A defect pair of Hf on the Al site and a vacant Al site in AlN (charge +1, spin 3/2, about Cs symmetry, nucleus: N with 3 Al at 1.87 to 1.89 Å, with the most spin, mean of 2 alike) was studied in hybrid DFT (HSE06) (remark: the ground state is unsure), where its principal ¹⁴N hyperfine value (smallest in size) equals -3.03 MHz, its principal ¹⁴N hyperfine value (middle in size) equals -3.08 MHz, its principal ¹⁴N hyperfine value (largest in size) equals 34.5 MHz and its core-polarization part of the isotropic ¹⁴N hyperfine coupling equals -12.4 MHz. A defect pair of Hf on the Si site and a vacant N site in beta-Si₃N₄ (charge 0, spin 1/2, on the N site with 3 Si at a mean 1.73 Å, about Cs symmetry, nucleus: N with 3 Si at 1.73 to 1.74 Å, 5.29 Å from the atom with the most spin, mean of 2 alike) was studied in hybrid DFT (HSE06), where its principal ¹⁴N hyperfine value (smallest in size) equals 1.40 MHz, its principal ¹⁴N hyperfine value (middle in size) equals 1.43 MHz, its principal ¹⁴N hyperfine value (largest in size) equals 1.91 MHz and its core-polarization part of the isotropic ¹⁴N hyperfine coupling equals -0.08 MHz.